Simulation summary

Si substituting for Ge in LaTaGe (P4/nmm) (1 in 8) was studied in DFT (PBEsol), where its substitutional energy equals 0.01 eV.
Ta-site Cr (Cr_Ta) in TaAu₄ (C2/m) (on 1 of 6 sublattice sites) was studied in DFT (r2SCAN) (remark: doubtful: it includes the strain energy of another functional's geometry), where its substitutional energy equals -1.09 eV.
Within DFT (r2SCAN), Se-site Sn (Sn_Se) (next to 1 Ti and 2 Zr) in ordered Zr₀.₅Ti₀.₅Se₂ (P2/m) (on 1 of 16 sublattice sites) (remark: doubtful: it includes the strain energy of another functional's geometry) is found to have a substitutional energy of 2.82 eV.
Vanadium-site Cr (Cr_V) in VMo₂S₄ (P-1) (on 1 of 4 sublattice sites) was studied in DFT (PBEsol), where its substitutional energy equals 0.65 eV.
Sc substituting for V in alpha-V2O5 (Pmmn) (1 in 8) was studied in DFT (PBEsol) (remark: doubtful: it relaxed to a cell whose proportions differ from the given one's by over 8%), where its substitutional energy equals 1.64 eV.
Zn-site Mg (Mg_Zn) in Y₄Au₃Zn (P4/mmm) (on 1 of 4 sublattice sites) was studied in DFT (r2SCAN), where its substitutional energy equals 0.70 eV.
Within DFT-LDA, Se-site P (P_Se) in Cd₂HgS₂Se (Imm2) (on 1 of 5 sublattice sites) (remark: doubtful: it includes the strain energy of another functional's geometry) is found to have a substitutional energy of 1.69 eV.
Pt substituting for Fe (14-fold site) in Fe4Al3B2 (P4/mmm) (1 in 16) was studied in DFT (r2SCAN), where its substitutional energy equals -0.57 eV.